| Crystal | Symmetry | System | Theory | Remark | Result |
|---|---|---|---|---|---|
| amorphous Al2O3 with 7.2 OH per nm² | - | inhibitor layer of CF3C2H4SH (bound by CF3C2H4SH + OH* → C3H4SF3* + H2O), 1.11 nm² cell, 0.9 molecules per nm² | r2SCAN+rVV10 | one patch of a glass that a learned potential made; the slab has a lower form | mean length of the F-Al bonds to the surface 2.38 Å; mean length of the S-Al bonds to the surface 2.42 Å; mean Bader charge of a molecule's largest adsorbed fragment -0.78 e; change in the cell's dipole moment from the uninhibited surface (positive if its positive end points outward) -0.19 e Å |
| unsupported 12-cation-layer (001) slab cleaved from ferroelectric o-ZrO$_2$ (Pca21) | - | polar axis c, 1×2 cell, with 1 × (O²⁻ added on the positive face and O²⁻ taken off on the negative face) per 53 Å² cell | r2SCAN+rVV10 | not checked against measurements | polar displacement in the film's middle as a share of the bulk's (along the bulk's direction) 109 %; polar displacement of the cations relative to the anions in the film's middle (in-plane magnitude) 0.003 Å; polar displacement of the cations relative to the anions in the film's middle (toward the positive face) 0.314 Å |
| a-Ga$_2$O$_3$ with interstitial H | - | 180-atom sample no. 3, Fermi level at the conduction band minimum, against ½H2 | hybrid DFT (HSE06) | a learned potential made the glass; not checked against measurements | formation energy at the most stable site (charge +1) -0.21 eV; formation energy at the most stable site (charge -1, counting only the hydride at -1) 0.36 eV |
| amorphous HfO2 with 6.7 OH per nm² | - | surface O atom (bonded to 2 Hf, and to B of the adsorbate; 1.8 Å below the adsorbate-free surface's top heavy atom) beside intact adsorbed BF3, coverage 0.84 per nm² | PBEsol ΔSCF on r2SCAN+rVV10 geometries | its lab check passed, but had no case like this; one small patch, and a learned potential made the glass; a bond of the surface opens | core-level O 1s binding energy (from the vacuum level of the adsorbate-free surface, calibrated to one measured line) 535.68 eV; core-level O 1s binding-energy shift (relative to the substrate's own line) 1.17 eV |
| hcp Ru(11-20) with one adsorbed Al atom per cell | - | 80 Å² surface cell | DFT (r2SCAN) | - | mean Ru-Al bond length between added atoms and the substrate 2.58 Å |
| 4H-SiC | P63mc | interstitial Si, in its lowest form at each charge | DD-r2SCAN | not checked against measurements | relaxation volume (charge +2, Fermi level at the valence band top) 11.4 Å³; relaxation volume (charge +2, Fermi level at the conduction band bottom) 12.4 Å³; slope of the formation energy with tensile biaxial strain in the (001) plane (charge +2, Fermi level at the valence band top) -287 meV/%; slope of the formation energy with tensile strain under uniaxial stress along [100] (charge +2, Fermi level at the valence band top) -114 meV/% |
| a-InGaZnO$_4$ at a low density of 4.75 g/cm³ | - | metal with a share of the trapped electrons at interstitial H (charge -1; with two electrons trapped on metals) | LAK ΔSCF on r2SCAN geometries | not checked against measurements; a learned potential made the glass; without the cell's charged background, about 0.2 eV higher per unit of positive charge; some sites may ionize in a larger cell; most sites include a lasting rearrangement of the glass; most sites are probably less stable than at charge +1 | core-level Ga 2p binding-energy shift (relative to its element's mean in the defect-free film, mean over 5 sites where that is Ga) -0.77 eV; core-level Ga 2p binding-energy shift (relative to its element's mean in the defect-free film, lowest of 5 sites where that is Ga) -1.07 eV; core-level Ga 2p binding-energy shift (relative to its element's mean in the defect-free film, highest of 5 sites where that is Ga) -0.55 eV |
| w-ZnO:Mg with Mg at 50% of cation sites | - | stress-free, one quasi-random Zn24Mg24O48 cell | r2SCAN+rVV10 | not checked against measurements | longitudinal sound speed along c at open circuit 7.08 km/s |